Simulation summary

transition-state theory on optB88-vdW//r2SCAN+rVV10 gives the reaction [C2H3O2]* + Ru(dmpd)2 → dmpd* + [C2H3O2]Ru(dmpd) (Ru(dmpd)2 = bis(2,4-dimethylpentadienyl)ruthenium) at a full inhibitor layer of acetic acid (bound by AcOH + OH* → C2H3O2* + H2O; 3.4 per nm²) on a-SiO₂ slab with 4.1 surface OH per nm² (surface cell area 1.45 nm², p = 10 Pa) (remark: not checked against measurements; a higher saddle may lie on the way; from a constrained structure, not a true saddle; one patch of a glass that a learned potential made; the slab has a lower form; with estimated vibrations) a log10 of the rate constant from the adsorbed state in s⁻¹ at 250 °C of -20.5.
transition-state theory on ωB97M-V//r2SCAN+rVV10 gives the reaction [C5H7O2]* + HfCp2Cl2 → Cl* + [C5H7O2]Hf(C5H5)2Cl (HfCp2Cl2 = dichlorobis(cyclopentadienyl)hafnium) at a full inhibitor layer of acetylacetone (enol) (bound by Hacac + NH2* → C5H7O2* + NH3; 3.4 per nm²), less one molecule per cell, on a-Si₃N₄ slab terminated by NH₂ (4.3 nm⁻²) and NH (4.3 nm⁻²) (surface cell area 1.16 nm², p = 10 Pa) (remark: not checked against measurements; a higher saddle may lie on the way; from a constrained structure, not a true saddle; its edge-sharing tetrahedra may be unusually reactive; one patch of a glass that a learned potential made; the slab has a lower form; with estimated vibrations) a log10 of the rate constant from the adsorbed state in s⁻¹ at 250 °C of -24.3.
transition-state theory on rev-vdW-DF2//r2SCAN+rVV10 predicts that the reaction Mo(CO)6 → Mo(CO)5* + CO at a full inhibitor layer of isopropanol (bound by iPrOH + OH* → C3H7O* + H2O; 3.6 per nm²) on a-Al₂O₃ slab with 7.2 surface OH per nm² (surface cell area 1.11 nm², p = 10 Pa) (remark: not checked against measurements; a surface atom is drawn up, over an unknown barrier; from a constrained structure, not a true saddle; one patch of a glass that a learned potential made; the slab has a lower form; with estimated vibrations) has a log10 of the rate constant from the adsorbed state in s⁻¹ at 250 °C of -30.4.